DFT results

Ba₅In₈La₂Sr [I4/mmm, #139], ε_biax = +1% in the (100) plane by HSE03 → theoretical band gap 0.00 eV
Ga₅H₉ [I4mm, #107] by HSEsol → theoretical band gap 3.31 eV
AlGeS₃ [P-31m, #162], in the unit cell of InGeS₃ by HSE06+D3(BJ) → theoretical band gap 2.10 eV
K2TeO2F4 [I4/m], on the lattice of Rb2TeO2F4 by DD-r²SCANH → theoretical band gap 8.74 eV
InPbSb [P6₃mc, #186], ε_biax = -3% in the (0001) plane by r2SCAN → theoretical band gap 0.00 eV
BaCrF6 [Fm-3m], on the lattice of SrCrF6 by SCAN → theoretical band gap 0.00 eV
Li2CdSiTe4 [I-42m], -1.5% uniaxial strain along [001] by LDA → theoretical band gap 1.13 eV
Li₂Rb₂S₄Zr [C2, #5] by mBEEF → theoretical band gap 0.88 eV
AsRuSe [P2₁, #4] by TM → theoretical band gap 0.94 eV
InLuSr₂Te₄ [P2/m, #10], pressure: 3 GPa by mBJ → theoretical band gap 0.00 eV
Mn3Co5 [Pmm2] by r2SCAN → theoretical band gap 0.00 eV
CS14 [R-3m], +3% biaxial strain in the (0001) plane, other dimensions held by LDA → theoretical band gap 2.49 eV